Simulation summary

| Crystal | Symmetry | experimental value | Method | Result |
|---|---|---|---|---|
| h-BN | No. 194 | thermal conductivity = 3 W/(m K) (hexagonal, along c, approximate value) | rev-vdW-DF2 | lowest zone-center optical phonon frequency (negative if imaginary) 47.17 cm-1; c-axis lattice thermal conductivity at 300 K 5.953 W/(m·K) |
| Ag₃As₁₁ | No. 8 | - | MACE-MPA-0 (machine-learned potential) | lowest zone-center optical phonon frequency (negative if imaginary) 39.80 cm-1 |